When a pair made of an interstitial hydrogen atom and an interstitial hydrogen atom in zircon-type ZrSiO4 (charge state 0, C2 symmetry) is calculated with RPBE at r²SCAN's lattice, the d(H–H) at the defect is 0.738 Å.